[TM] rhombohedral Pb2Se3 (R-3c): calculated electronic band gap = 0.00 eV
[MACE-MPA-0 (machine-learned potential)] monoclinic Y3ScIn4O12 (Pm) (remark: without LO-TO splitting): ω_max(Γ) = 595 cm⁻¹
[DFT-HSE06] trigonal Pd3In2 (P-3m1) (remark: doubtful: it includes the strain energy of another functional's geometry): ΔHf = -0.55 eV per atom
[SevenNet-0 (machine-learned potential)] PbOsF6 (R-3m) (remark: without LO-TO splitting): ω_max(Γ) = 568 cm⁻¹
[DFT-r2SCAN] tetragonal NiPdSi2 (P4mm): length of lattice vector a = 3.237 angstrom, lattice parameter c = 4.896 angstrom, volumetric mass density = 7.163 g/cc, average distance from each atom to its closest neighbor = 2.356 angstrom
[WC] YTaN2O (P4mm), at 10 GPa: mh* (harmonic average over directions) = 0.397 m0
[DFT-HSE06] rhombohedral Li6UO6 (R-3m), +1% (0001) biaxial strain (remark: doubtful): mh* (harmonic average over directions) = 2.531 m0
[SCAN+rVV10] rhombohedral SrNiF6 (R-3): ΔHf = -2.76 eV per atom
[LAK] LiAlSiGeO6 (P2), +0.5% biaxial strain in the (010) plane: atomic volume = 13.9 Å³/atom
[DFT-r2SCAN] orthorhombic CdHg2Zn2S5 (C222_1), using the MgHg2Zn2S5 cell parameters: calculated electronic band gap = 0.93 eV
[DFT-r2SCAN] orthorhombic PdO2F (C222_1), -3% (010) biaxial strain: length of lattice vector a = 5.469 angstrom, b lattice parameter = 6.549 angstrom, lattice parameter c = 4.913 angstrom, volumetric mass density = 5.942 g/cc, average distance from each atom to its closest neighbor = 1.668 angstrom, minimum first-shell coordination distance d_min of O = 1.320 angstrom
[DFT-r2SCAN] monoclinic Pb2Mn2STe3 (C2/m) (remark: not the ground state): ΔHf = -0.50 eV per atom
[PET-OMat-S (machine-learned potential)] tetragonal Ba2NiP2 (I4/mmm), at 3 GPa: atomic volume = 29.1 Å³/atom
[r2SCAN+D3(BJ)] triclinic C5H4P2O3Te2 (P-1): mh* (harmonic average over directions) = 1.271 m0
[DFT-r2SCAN] orthorhombic Ta3Nb (Cmcm): atomic volume = 18.1 Å³/atom
[HISS] tetragonal MnGe4Te5 (I4) (remark: not the ground state): atomic volume = 26.8 Å³/atom